[PBE0-D3(BJ)//ωB97X-D3(BJ)] gaseous CoF2(NH2)⁺, sextet, cation of: amidodifluorocobalt (remark: the quartet is spin-contaminated, so the true gap may differ much; a ground state's spin is unsure): electronic energy of the quartet relative to the sextet = 0.11 eV